| formula | case | method | remark | result |
|---|---|---|---|---|
| amorphous In-Ga-Zn oxide (In:Ga:Zn = 4:2:3) | O atom (bonded to 1 In, 1 Ga and 1 Zn; 3.19 Å from the defect) at an O vacancy (charge 0; the missing O was bonded to 3 In and 1 Zn; nearest metals In at 1.9 Å, In at 2.2 Å, Zn at 2.3 Å, In at 2.3 Å and Zn at 3.2 Å) | LAK on r2SCAN geometries | such values missed their lab check; a learned potential made the glass; it may ionize in a larger cell | ¹⁷O NMR quadrupolar coupling parameter C_Q 4.76 MHz |
| amorphous In-Ga-Zn-O (In:Ga:Zn = 2:1:2) | O atom (bonded to 2 In and 2 Ga; 2.49 Å from the defect) at an O vacancy holding one H (charge +1; as H on metal; the missing O was bonded to 1 In and 2 Ga; nearest metals Ga at 2.1 Å, Ga at 2.4 Å, In at 2.7 Å, Zn at 3.2 Å and Zn at 3.2 Å) | DFT-r2SCAN | such values missed their lab check; a learned potential made the glass | ¹⁷O NMR quadrupolar coupling parameter C_Q 3.99 MHz; η (EFG) 0.77 |
| a-InGaZnO4 (low density, 5.53 g/cc) | O atom (bonded to 1 In and 2 Ga at 1.86 to 2.19 Å), quenched structure 3, no defects | LAK on r2SCAN geometries | such values missed their lab check; a learned potential made the glass | ¹⁷O NMR quadrupolar coupling parameter C_Q 4.95 MHz |